First-principles data

Compound, System, Functional, Remark, Effective Hubbard correlation energy U of the defect at charge 0 [eV]
B-for-Si substitution in the near-interface region of SiO₂ on polar-oriented 4H-SiC, "1.5 Å from the SiO₂/4H-SiC(0001̄) interface (C face, interface 2), on the SiC side, site bonded to 4 C", r2SCAN meta-GGA, one site in one model; the same calculation in HSE06 missed its lab check, 0.30